{"formula": "ZnCdAl4Se8", "sg": "C2", "xc": "r²SCAN", "mass density [g cm⁻³]": 4.339, "average nearest-neighbor distance [angstrom]": 2.419, "unit-cell edge length a [angstrom]": 8.032, "unit-cell edge length b [angstrom]": 10.87, "length of lattice vector c [angstrom]": 8.044, "β (conventional cell) [°]": 90.04}
{"formula": "Ta5Sb3As", "sg": "Cm", "xc": "GGA-PBEsol", "mass density [g cm⁻³]": 12.54, "average nearest-neighbor distance [angstrom]": 2.721, "unit-cell edge length a [angstrom]": 14.26, "unit-cell edge length b [angstrom]": 3.478, "length of lattice vector c [angstrom]": 9.974, "β (conventional cell) [°]": 133.9}
{"formula": "KCrSb2S7", "sg": "C2", "xc": "GGA-PBEsol", "mass density [g cm⁻³]": 3.063, "average nearest-neighbor distance [angstrom]": 2.447, "unit-cell edge length a [angstrom]": 9.386, "unit-cell edge length b [angstrom]": 10.11, "length of lattice vector c [angstrom]": 6.491, "β (conventional cell) [°]": 100.1}
{"formula": "In2Ga2Te3Se", "sg": "Fmm2, orthorhombic", "xc": "GGA-PBEsol", "mass density [g cm⁻³]": 6.245, "average nearest-neighbor distance [angstrom]": 2.732, "unit-cell edge length a [angstrom]": 6.571, "unit-cell edge length b [angstrom]": 11.53, "length of lattice vector c [angstrom]": 11.66, "avg. distance from Se to its 2 NNs [angstrom]": 2.442}
{"formula": "ordered Al0.5Ga0.5As", "sg": "Cm, monoclinic", "xc": "DFT-LDA", "mass density [g cm⁻³]": 4.580, "average nearest-neighbor distance [angstrom]": 2.436, "unit-cell edge length a [angstrom]": 14.78, "unit-cell edge length b [angstrom]": 3.975, "length of lattice vector c [angstrom]": 6.875, "β (conventional cell) [°]": 117.7}
{"formula": "ordered Sc0.6Ga0.4N", "sg": "C2/m, monoclinic", "xc": "GGA-PBE", "mass density [g cm⁻³]": 5.252, "average nearest-neighbor distance [angstrom]": 2.132, "unit-cell edge length a [angstrom]": 9.775, "unit-cell edge length b [angstrom]": 4.481, "length of lattice vector c [angstrom]": 6.857, "β (conventional cell) [°]": 133.5}
{"formula": "In3Ga2AlSb6", "sg": "Pm", "xc": "DFT-LDA", "mass density [g cm⁻³]": 5.569, "average nearest-neighbor distance [angstrom]": 2.675, "unit-cell edge length a [angstrom]": 7.680, "unit-cell edge length b [angstrom]": 4.442, "length of lattice vector c [angstrom]": 10.85, "β (conventional cell) [°]": 90.01}
{"formula": "Rb2TeBr3Cl3", "sg": "Fmm2, orthorhombic", "xc": "DFT-LDA", "mass density [g cm⁻³]": 4.067, "average nearest-neighbor distance [angstrom]": 2.809, "unit-cell edge length a [angstrom]": 10.05, "unit-cell edge length b [angstrom]": 10.26, "length of lattice vector c [angstrom]": 10.21, "mean nearest-neighbor distance dNN(Cl) [angstrom]": 2.528}
{"formula": "Na6BiSbO8", "sg": "P2, monoclinic", "xc": "GGA-PBE", "mass density [g cm⁻³]": 4.686, "average nearest-neighbor distance [angstrom]": 2.165, "unit-cell edge length a [angstrom]": 5.641, "unit-cell edge length b [angstrom]": 6.737, "length of lattice vector c [angstrom]": 5.913, "β (conventional cell) [°]": 109.8}
{"formula": "Fe3Pt6NiAg2", "sg": "C2/m, monoclinic", "xc": "GGA-PBE", "mass density [g cm⁻³]": 15.01, "average nearest-neighbor distance [angstrom]": 2.671, "unit-cell edge length a [angstrom]": 9.460, "unit-cell edge length b [angstrom]": 5.598, "length of lattice vector c [angstrom]": 6.743, "β (conventional cell) [°]": 92.20}
{"formula": "InVO4", "sg": "I41/a", "xc": "GGA-PBEsol", "mass density [g cm⁻³]": 5.822, "average nearest-neighbor distance [angstrom]": 1.816, "unit-cell edge length a [angstrom]": 4.905, "length of lattice vector c [angstrom]": 10.90, "avg. distance from In to its 8 NNs [angstrom]": 2.278, "observed": "InVO4 (phase not stated): density = 4.61 g/cm³ (crystalline phase)"}
{"formula": "AlIn3Ga2Te4S4", "sg": "Pm, monoclinic", "xc": "GGA-PBE", "mass density [g cm⁻³]": 4.900, "average nearest-neighbor distance [angstrom]": 2.594, "unit-cell edge length a [angstrom]": 6.941, "unit-cell edge length b [angstrom]": 4.125, "length of lattice vector c [angstrom]": 13.63, "β (conventional cell) [°]": 93.22}
{"formula": "CsCrF4", "sg": "P-62m, hexagonal", "xc": "GGA-PBEsol", "mass density [g cm⁻³]": 4.254, "average nearest-neighbor distance [angstrom]": 2.088, "unit-cell edge length a [angstrom]": 9.551, "length of lattice vector c [angstrom]": 3.867, "avg. distance from Cr to its 6 NNs [angstrom]": 1.909, "observed": "a = 9.65, c = 3.857 Å (hexagonal, 298 K, X-ray diffraction)"}
{"formula": "MgCdSn2O6", "sg": "R3", "xc": "GGA-PBEsol", "mass density [g cm⁻³]": 6.480, "average nearest-neighbor distance [angstrom]": 2.065, "unit-cell edge length a [angstrom]": 5.399, "length of lattice vector c [angstrom]": 14.32, "avg. distance from Mg to its 6 NNs [angstrom]": 2.115, "avg. distance from Cd to its 6 NNs [angstrom]": 2.348}
{"formula": "HfZr2Ni3Al3", "sg": "Amm2, orthorhombic", "xc": "GGA-PBEsol", "mass density [g cm⁻³]": 7.377, "average nearest-neighbor distance [angstrom]": 2.550, "unit-cell edge length a [angstrom]": 3.458, "unit-cell edge length b [angstrom]": 11.78, "length of lattice vector c [angstrom]": 6.832, "avg. distance from Zr to its 11 NNs [angstrom]": 2.849}
{"formula": "Sn2GeN4", "sg": "I-42d", "xc": "GGA-PBEsol", "mass density [g cm⁻³]": 6.826, "average nearest-neighbor distance [angstrom]": 1.926, "unit-cell edge length a [angstrom]": 7.267, "length of lattice vector c [angstrom]": 6.745, "avg. distance from Sn to its 4 NNs [angstrom]": 2.112, "avg. distance from Ge to its 4 NNs [angstrom]": 1.859}